## monoclinic BiSbTe<sub>3</sub> (P2<sub>1</sub>/m), freestanding sheet, 1L
SevenNet-l3i5+D3(BJ) (machine-learned potential) results
cleavage energy: 0.5 J/m2

## (111)-oriented cubic intermetallic Co<sub>3</sub>Fe surface (Pm-3m), 6.0 Å thin film
DFT-PBEsol results
remark: doubtful
density of states within about 0.2 eV of the Fermi level: 1.046 states/eV per atom

## trigonal C<sub>5</sub>Si<sub>7</sub> (P3m1)
DFT (LDA) results
density of states within about 0.4 eV of the Fermi level: 0.178 states/eV per atom

## (0001)-oriented α-quartz GeO<sub>2</sub> surface, 9.5 Å thin film
DFT-PBEsol results
ionization energy: 8.2 eV

## tetragonal ordered Hf<sub>0.5</sub>Zr<sub>0.5</sub>Si<sub>0.5</sub>Ge<sub>0.5</sub>O<sub>4</sub> (I-4m2)
DFT-HSE06 results
calculated band gap: 6.7 eV

## orthorhombic hafnium tin oxide (HfSn<sub>3</sub>O<sub>8</sub>) (C222), neutral Sn monovacancy (V<sub>Sn</sub>) (site 2 of 2), 36-site supercell, all Δμ = 0 relative to the elemental phases
DFT-r2SCAN results
formation energy: 12.6 eV

## (11-20)-oriented rhombohedral ordered MgS<sub>0.5</sub>Se<sub>0.5</sub> surface (R3m), 14.2 Å thin film
DFT (LDA) results
mean distance to the nearest neighbour: 2.426 Å
distance between the film's outermost nuclei: 12.73 Å
shortest distance between two atoms: 2.341 Å

## monoclinic In<sub>2</sub>SiGeO<sub>7</sub> (Cm)
DFT-PBEsol results
density: 5.351 g/cm³
mean distance to the nearest neighbour: 1.764 Å
lattice constant a: 6.600 Å
lattice constant b: 8.770 Å
lattice constant c: 4.848 Å
β of the conventional cell: 102.0 °

## SnSi3O8 (C2), Ga substituting for Si (site 2 of 2), 1 in 6
DFT-PBEsol results
substitution energy: 5.8 eV

## BiCuSeO (P4/nmm), (100) surface, 3.9 Å film
TPSS results
ionization energy: 3.8 eV

## monoclinic IrTi<sub>2</sub>ZrHf<sub>4</sub>Si<sub>8</sub> (Pm)
PET-OMat-S (machine-learned potential) results
bulk modulus: 151 GPa

## MoNbN2 (P-6m2), neutral Mo vacancy, 36-atom cell
DFT-PBE results
mean outward shift of the defect site's first shell of neighbours: 0.103 Å
largest shift of a host atom: 0.114 Å

## rhombohedral cadmium tin phosphide (CdSnP<sub>2</sub>) (R3m), (11-20) slab, 8.5 Å thin film
DFT-PBE results
ionization energy: 5.1 eV

## hexagonal nickel platinum silicide (NiPtSi) (P-62m)
AM05 results
remark: doubtful: it relaxed to a cell whose proportions differ from the given one's by over 8%
volume: 13 Å³/atom

## monoclinic indium gallium nitride (InGa<sub>5</sub>N<sub>6</sub>) (Pm)
HSE06+D3(BJ) results
calculated widest gap near the Fermi level: 2.057 eV
calculated gap between filled and empty levels: 2.057 eV

## YSc2AlN4 (Cm), (010) surface, 6.3 Å film
DFT-PBEsol results
ionization energy: 3.7 eV